First-principles data

We ran HSE06 on O-site N (NO) in beta-gallium(III) oxide (charge 0, spin 1/2, on the O site with 3 Ga at a mean 1.87 Å, about Cs symmetry, nucleus: O with 3 Ga at 1.85 to 1.96 Å, 2.68 Å from the atom with the most spin) and found that its principal ¹⁷O hyperfine value (smallest in size) is -11.0 MHz, its principal ¹⁷O hyperfine value (middle in size) is -11.0 MHz, its principal ¹⁷O hyperfine value (largest in size) is -37.7 MHz and its core-polarization part of the isotropic ¹⁷O hyperfine coupling is 7.21 MHz.
When interstitial O in HfO2 (Pca21) (charge +1, spin 1/2, about C1 symmetry, nucleus: O with 1 O at 1.32 Å and 2 Hf at 2.14 to 2.19 Å, part of the defect and with the most spin) is calculated with HSE06 (remark: this charge is never the stable one; the electron may be partly the host's own), the principal ¹⁷O hyperfine value (smallest in size) is 44.2 MHz, the principal ¹⁷O hyperfine value (middle in size) is 46.9 MHz, the principal ¹⁷O hyperfine value (largest in size) is -224 MHz and the core-polarization part of the isotropic ¹⁷O hyperfine coupling is 75.3 MHz.